First-principles data

revPBE+D3(BJ) run on NaZnAs (P4/nmm), neutral O interstitial, 24-atom cell, from the pure elements (remark: doubtful: it includes the strain energy of another functional's geometry) finished: defect formation enthalpy ΔHf = -1.33 eV
PET-OMAD-S (machine-learned potential) run on CuPt-ordered Ga0.5Al0.5As finished: ΔEf = -0.37 eV per atom
PET-OMAD-S (machine-learned potential) run on potarite (HgPd) (No. 123) finished: ΔEf = -0.27 eV per atom; vs measured: formation enthalpy -11.3 kcal/mol
rev-vdW-DF2 run on ordered W0.5Mo0.5Te2 (No. 12) finished: unit-cell parameter a = 28.93 Å, b = 3.540 Å, c-axis lattice parameter = 6.132 Å, calculated density = 8.552 g/cm3, avg. NN distance rNN = 2.731 Å, interaxial angle β in the conventional cell = 102.2 degrees
DFT (LDA) run on MoTe2, Re substituting for Mo in a sheet, 25% Re finished: thickness excluding van der Waals radii = 3.892 Å, ⟨d⟩ from the doped site to its 6 NNs = 2.650 Å, ΔA_atom/A_atom = -0.989 %
DFT-PBE run on cubic BAs (F-43m), neutral B vacancy, 54-atom cell, As-rich finished: defect formation enthalpy ΔHf = 1.97 eV
DFT-PBEsol run on ordered Si2.5Ge0.5N4 (No. 9), Ce atom occupying a Si lattice site (site 2 of 5), substitution level 1/10 finished: calculated largest gap near EF = 1.529 eV, calculated energy of the lowest unoccupied state relative to the highest occupied state = 1.529 eV
DFT-PBE run on Mo3Se2S4, two-dimensional structure finished: ionization energy = 5.67 eV
DFT-PBE run on Cu3AgO2, (0001)-oriented film, around 12 Å in thickness, indices relative to the ordered structure's axes, outermost O exchanged for Se finished: avg. NN distance rNN = 1.973 Å, nearest-neighbor distance between a substituted site and the rest of the film = 2.270 Å
rev-vdW-DF2 run on GeSb2Te4 (R3m), I substituting for Te (next to 3 Ge and 3 Sb), 25% I finished: unit-cell parameter a = 4.469 Å, c-axis lattice parameter = 39.50 Å, ⟨d⟩ from the doped site to its 6 NNs = 3.335 Å, volume change per atom = 4.339 %
HSE06@PBE run on ordered Ga0.5Al0.5As0.5Sb0.5 (No. 8), (010) surface, slab thickness = 8.4 Å finished: ionization energy = 5.22 eV
DFT-HSE06 run on Re2HfS3Se3, two-dimensional structure finished: calculated electronic band gap = 0.87 eV
DFT-r2SCAN run on V3TiO8 (No. 71), (001) surface, slab thickness = 9.8 Å finished: magnetic moment = 0.25 μB/atom
DFT-PBEsol run on FeCo (No. 67) finished: unit-cell parameter a = 2.781 Å, b = 3.954 Å, c-axis lattice parameter = 7.896 Å, calculated density = 8.781 g/cm3, avg. NN distance rNN = 2.406 Å, shortest interatomic contact = 2.406 Å; vs measured: FeCo (wairauite, Pm-3m): density 8.23 g/cm³ (calculated from X-ray cell)
DFT-HSE06 run on C, substitutional B dopant in a sheet, in-plane strain εxx = εyy = +2%, 12.5% B (remark: doubtful) finished: calculated largest gap near EF = 0.669 eV, net magnetic moment of the simulation cell (spin only) = 0.125 μ_B, largest local spin magnetic moment μ_spin = 0.031 μ_B
PET-OMAD-S (machine-learned potential) run on Mo2TaZrSi8 (No. 21) finished: shear modulus (VRH average) = 111.0 GPa, VRH Young's modulus = 273.6 GPa, highest zone-center phonon frequency of the computed cell = 426.6 cm^-1
DFT (LDA) run on ordered BaZr0.5Ti0.5O3 (No. 225) finished: θD^el = 587.6 K
DFT (LDA) run on BiSb5Te9 (No. 1), neutral Sb vacancy (site 5 of 5), supercell size: 30 atoms, reference: pure elements (remark: doubtful: it includes the strain energy of another functional's geometry) finished: defect formation enthalpy ΔHf = 2.03 eV
PBE+D3(BJ) run on In2BPSb2 (No. 156), (11-20) surface, slab thickness = 8.4 Å finished: ionization energy = 4.53 eV
DFT-r2SCAN run on MnB2VO6 (R-3), Sb substituting for V, 1 in 4 (remark: doubtful) finished: mean density of states in a window of roughly ±0.4 eV centred on EF = 0.184 states/eV per atom, spin polarization near the Fermi level = 100 %
DFT-HSE06 run on ordered Zr0.5Ti0.5PCl (No. 6), two-dimensional structure, 2 ML (remark: doubtful) finished: ionization energy = 6.93 eV
DFT-HSE06 run on ordered AlSb0.5P0.5 (No. 160), (11-20) surface, slab thickness = 4.1 Å finished: CBM depth below vacuum = 3.47 eV
DFT-PBE run on AgRhBaAs2 (No. 119) finished: mean density of states in a window of roughly ±0.2 eV centred on EF = 0.742 states/eV per atom
DFT-PBE run on Li4Cd2SiGeO8 (Pm), neutral Cd vacancy (site 1 of 2), 32-atom cell finished: calculated largest gap near EF = 2.718 eV, calculated energy of the lowest unoccupied state relative to the highest occupied state = 0.000 eV